Calculated properties

Formula & Space group & Case & Theory & Remark & Result \\
\hline
Zr5Ge3 & P63/mcm & Ta substituting for Zr (15-fold site), 10% Ta & r2SCAN & - & density of states within about 0.4 eV of the Fermi energy 0.554 states/eV per atom \\
monoclinic Ag2HgBr2I2 & C2 & - & r2SCAN & - & unit-cell edge length a 8.829 Å; b 12.25 Å; lattice parameter c 6.313 Å \\
hexagonal tungsten silicide & P6_222 & Pd_W center, substitution level 1/9 & r2SCAN & - & unit-cell edge length a 4.604 Å; lattice parameter c 6.602 Å; average distance from the dopant site to its 10 nearest neighbors 2.649 Å; relative change in mean atomic volume 1.297 % \\
rhombohedral Sc4PdAu2Ga & R-3m & Pd_Sc (q = 0) center (14-fold site), 32-site supercell, all Δμ = 0 relative to the elemental phases & MS0 & doubtful: it includes the strain energy of another functional's geometry & defect formation enthalpy ΔH_f 0.63 eV \\
trigonal La2AgIn3 & P3m1 & (11-20) surface, thickness t = 7.3 Å & r²SCAN+SOC & - & density of states within about 0.2 eV of the Fermi energy 0.868 states/eV per atom \\
tetragonal Al4Si & I4/m & (001) surface, thickness t = 14.1 Å & LDA & doubtful: it includes the strain energy of another functional's geometry & E_surf 1.02 J m⁻² \\
Sc3GeS2 & - & (001) film, about 11 Å thick ({110} on the underlying cubic axes), with Y for the outermost Sc & HSE06 & - & density of states within about 0.2 eV of the Fermi energy 0.341 states/eV per atom \\
tetragonal TaVW4 & P4/mmm & v_W (q = 0) center (next to 4 Ta, 1 V and 9 W), 24-site supercell, all Δμ = 0 relative to the elemental phases & HSE06 & doubtful: it includes the strain energy of another functional's geometry & defect formation enthalpy ΔH_f 4.25 eV \\